Computed values

Ru2Ir5Co5 in P3m1 by r²SCAN → calculated E_g 0.00 eV